Simulation summary

Compound & Case & Functional & Remark & Result \\
\hline
a free-standing (001) film of 8 cation layers cut from tetragonal (P42/nmc) ZrO2 & indexed on a 3.6 × 3.6 × 5.2 Å cell, in-plane lattice relaxed, with areas as cut, bare & r²SCAN+rVV10 & not checked against measurements; the film left that phase as it relaxed, and what it became depends on the search & effective coordination number in cation layer 1 from the surface, averaged over both faces 5.1; effective coordination number in cation layer 2 from the surface, averaged over both faces 6.2; effective coordination number in cation layer 3 from the surface, averaged over both faces 6.6; effective coordination number in cation layer 4 from the surface, averaged over both faces 6.6 \\
the gas-phase reaction Ir(iPr-amd)(CO)2 → Ir(CO)2 + iPr-amd & iPr-amd: N,N'-diisopropylacetamidinato & ωB97M(2)//PBE0-D3(BJ) & not checked against measurements; spin-orbit coupling is treated only roughly & enthalpy of bond dissociation at 298 K 458.1 kJ/mol \\
adsorbate-free Ru(0001) & band of the symmetric N-C stretch of CH3 bonded to N (mixed with the rock of CH3 bonded to N; 4 modes per cell) at the reacting site after the step Hf(NMe2)4 → Hf(NMe2)3* + NMe2*, simulation cell of 1.0 nm² & r²SCAN+rVV10 & such values missed their lab check in r2SCAN+rVV10; the product may have lower forms & lower end of the band's harmonic frequency range 918 cm⁻¹; ω_harm (highest mode of the band) 960 cm⁻¹ \\
gas-phase dissociation ZnMePh → ZnMe + Ph & - & B2GP-PLYP-D3(BJ)//ωB97X-D3(BJ) & not checked against measurements & BDE at 0 K 3.59 eV \\